Calculated properties

- Al3Sc2B3N8 (space group Pm, no. 6): LAK m_h* (harmonic average over directions) 1.377 m_0
- MgZr2O5 (space group Cmcm), at 5 GPa: DFT (PBEsol) (remark: doubtful) m_h* (harmonic average over directions) 1.148 m_0